Simulation summary

HfPtS6Sn (#8) | DFT-LDA (remark: doubtful: it includes the strain energy of another functional's geometry) | enthalpy of mixing ΔH_mix from the C2/m end members Sn2PtS6 and Hf2PtS6: 15.16 meV per atom